r²SCAN predicts that In₅SnSr₆ (Cmmm) has a heat of formation of -0.56 eV/atom.
r2SCAN+rVV10 predicts that Ba₈GeN₂ (C2/m) has a heat of formation of -0.42 eV/atom.
r²SCAN gives Pt₆TiZn (P4/mmm) a heat of formation of -0.70 eV/atom.
r2SCAN+rVV10 gives AgCl₈Cs₃Hg₂ (P-3m1) a heat of formation of -1.48 eV/atom.
r²SCAN gives As₂CuO₇Pb (P2₁/c) a heat of formation of -1.29 eV/atom.
r²SCAN gives PdRuY₂ (Fm-3m) a heat of formation of -0.62 eV/atom.
r²SCAN gives HfNa₃S₈Sm₃ (R-3m) a heat of formation of -2.05 eV/atom.
r²SCAN gives Al₂F₁₂Pb₃ (P2₁/c) a heat of formation of -3.20 eV/atom.